With a learned potential, on a structure that it relaxed and DFT didn't, we obtain for Ta₃N (P6₃22, #182) (partner: MgO(001)) a work of adhesion at the interface with MgO(001) by machine-learned force field (MLFF-optimised geometry, not DFT-optimised) of 1.38 J m-2, a wetting ratio W_ad/2γ with MgO(001) (ML potential at its own optimized geometry, not DFT-optimized) of 0.22 and an excess energy per unit area of the interface with MgO(001) by a machine-learned force field (MLFF-relaxed, not DFT-relaxed) of 2.97 J m-2.

Calculations on trigonal MgCl₂(0001) on cubic InAs(100), coincidence cell 3 with r²SCAN+rVV10 with HSE06 band edges yield a valence band lineup (film measured from the substrate) of -4.35 eV and a conduction band lineup (film measured from the substrate) of 2.36 eV.